DFT results

Compound  Symmetry  Case  Functional  Result
SrPtAl  P213  -  r²SCAN  Im ε_inter at ħω = 0.5 eV 42; Im ε_inter at ħω = 0.75 eV 33; Im ε_inter at ħω = 1 eV 12; Im ε_inter at ħω = 1.25 eV 15; Im ε_inter at ħω = 1.5 eV 20; Im ε_inter at ħω = 2 eV 13
Br8CsSn2V  P-1, No. 2  -  r2SCAN+U+rVV10  vanadium site moment 1.87 μ_B
PtRh2W2  C2/c, No. 15  -  r²SCAN  D(E_F) 0.67 per eV per atom
Na5O5U  C2/m, No. 12  -  r2SCAN+U  volume per atom 14 Å3/atom
Ir2NbSrZr  I-4m2, No. 119  -  r²SCAN  ΔE_f -0.6 eV/atom
BaPPd2Sn  P4/nmm, No. 129  -  r²SCAN  partial DOS of Ba 5d states at E_F per eV and Ba atom 0.44; partial DOS of Pd 4d states at E_F per eV and Pd atom 0.37; partial DOS of Sn 5s states at E_F per eV and Sn atom 0.070; partial DOS of Sn 5p states at E_F per eV and Sn atom 0.40; partial DOS of P 3p states at E_F per eV and P atom 0.69
Ir5Ru4  I4/mmm, No. 139  -  r²SCAN  stiffness coefficient c11 709 GPa; stiffness coefficient c12 140 GPa; stiffness coefficient c13 239 GPa; stiffness coefficient c33 612 GPa; stiffness coefficient c44 292 GPa; stiffness coefficient c66 189 GPa
Ba4Cu3Pt  Pmm2, No. 25  -  r²SCAN  maximum ρλ over the transport axes 39.5 ×10⁻¹⁶ Ω m²
CSc2Y2  P-3m1, No. 164  -  r²SCAN  mean atoms-in-molecules (AIM) charge on Sc 1.47 e; mean atoms-in-molecules (AIM) charge on C -2.37 e
Al4Ge2PtTh  R-3m, No. 166  -  r²SCAN  reflectivity for light of wavelength 450 nm 50 %; reflectivity for light of wavelength 550 nm 52 %; reflectivity for light of wavelength 633 nm 52 %; reflectivity for light of wavelength 650 nm 51 %
Pd2Sn3Y3  Cmcm, No. 63  -  r²SCAN  volume-specific absorption cross-section σ_abs/V of a small sphere in H₂O (400–700 nm) 17 μm²/μm³; volume-specific absorption cross-section σ_abs/V of a small sphere in H₂O (700–1350 nm) 6.2 μm²/μm³
O6Pb2PuSr  C2/m, No. 12  -  r²SCAN  m_e* 12.00 m_e
Sr2Au7Ga2  C2/m  -  r²SCAN  partial DOS of Sr 4d states at E_F per eV and Sr atom 0.42; partial DOS of Au 5d states at E_F per eV and Au atom 0.090; partial DOS of Ga 4s states at E_F per eV and Ga atom 0.086; partial DOS of Ga 4p states at E_F per eV and Ga atom 0.69
Cu2Pt8Sb  C2/m, No. 12  -  r²SCAN  mean atoms-in-molecules (AIM) charge on Pt -0.24 e; mean atoms-in-molecules (AIM) charge on Cu 0.44 e; mean atoms-in-molecules (AIM) charge on Sb 1.07 e
Zr4AuC2Sb  P-6m2  121Sb Mössbauer spectrum  r²SCAN  Sb Mössbauer isomer shift with respect to InSb 0.09 mm/s; quadrupole coupling eQV_zz at the Sb site 10.98 mm/s; Sb-site V_zz -25.0 ×10²¹ V/m²; Sb-site field-gradient asymmetry parameter 0.00
InRh5Ti4  P4/mmm, No. 123  -  r²SCAN  mean Ti Bader volume 9.4 Å³; mean Rh Bader volume 19.5 Å³; mean In Bader volume 16.3 Å³